First-principles data

- Mg<sub>3</sub>Pd<sub>4</sub>Sn (I4/mmm): DFT-r2SCAN Pd 4d contribution to N(E<sub>F</sub>) in states per eV per Pd atom 0.22, Sn 5s contribution to N(E<sub>F</sub>) in states per eV per Sn atom 0.088, Sn 5p contribution to N(E<sub>F</sub>) in states per eV per Sn atom 0.61
- MgAg<sub>2</sub>In (Fm-3m): DFT-r2SCAN Ag 4d contribution to N(E<sub>F</sub>) in states per eV per Ag atom 0.031, In 5s contribution to N(E<sub>F</sub>) in states per eV per In atom 0.059, In 5p contribution to N(E<sub>F</sub>) in states per eV per In atom 0.43
- Mo<sub>4</sub>Fe<sub>2</sub>C (Fd-3m): DFT-r2SCAN Mo 4d contribution to N(E<sub>F</sub>) in states per eV per Mo atom 0.74, Fe 3d contribution to N(E<sub>F</sub>) in states per eV per Fe atom 0.61, C 2p contribution to N(E<sub>F</sub>) in states per eV per C atom 0.10
- LaAuZnAl<sub>2</sub> (I-4m2): DFT-r2SCAN La 5d contribution to N(E<sub>F</sub>) in states per eV per La atom 0.68, La 4f contribution to N(E<sub>F</sub>) in states per eV per La atom 0.076, Au 5d contribution to N(E<sub>F</sub>) in states per eV per Au atom 0.081, Zn 3d contribution to N(E<sub>F</sub>) in states per eV per Zn atom 0.011, Al 3p contribution to N(E<sub>F</sub>) in states per eV per Al atom 0.32
- Ge$_3$Ni$_5$Tb (Pnma): DFT-r2SCAN Tb 5d contribution to N(E<sub>F</sub>) in states per eV per Tb atom 0.52, Ni 3d contribution to N(E<sub>F</sub>) in states per eV per Ni atom 0.48, Ge 4s contribution to N(E<sub>F</sub>) in states per eV per Ge atom 0.021, Ge 4p contribution to N(E<sub>F</sub>) in states per eV per Ge atom 0.30
- SrAgIn<sub>3</sub> (Cmcm): DFT-r2SCAN Sr 4d contribution to N(E<sub>F</sub>) in states per eV per Sr atom 0.37, Ag 4d contribution to N(E<sub>F</sub>) in states per eV per Ag atom 0.044, In 5s contribution to N(E<sub>F</sub>) in states per eV per In atom 0.055, In 5p contribution to N(E<sub>F</sub>) in states per eV per In atom 0.37
- LaZrFe<sub>2</sub>Ge<sub>2</sub>C (Cm): DFT-r2SCAN C 2p contribution to N(E<sub>F</sub>) in states per eV per C atom 0.12
- YZnGa2Al (I-4m2): DFT-r2SCAN Y 4d contribution to N(E<sub>F</sub>) in states per eV per Y atom 0.85, Zn 3d contribution to N(E<sub>F</sub>) in states per eV per Zn atom 0.020, Ga 4s contribution to N(E<sub>F</sub>) in states per eV per Ga atom 0.15, Ga 4p contribution to N(E<sub>F</sub>) in states per eV per Ga atom 0.22, Al 3p contribution to N(E<sub>F</sub>) in states per eV per Al atom 0.16